Calculated properties

tetragonal AlFeLa2O6 (I4/m); WC (remark: not the ground state); largest on-site spin moment: 4.003 μB
monoclinic Sn3F8 (P2_1/c), As atom occupying a Sn lattice site (As_Sn) (6-fold site), 1/12 substitution; r²SCAN+rVV10 (remark: doubtful: differences from other cells or methods may come from unequal k-meshes, smearings or other settings); largest on-site spin moment: 0.212 μB
monoclinic OsBa2HO6 (Cm); WC (remark: not the ground state); largest on-site spin moment: 0.539 μB
monoclinic Mn2RaO3 (C2/m); vdW-DF2; largest on-site spin moment: 4.165 μB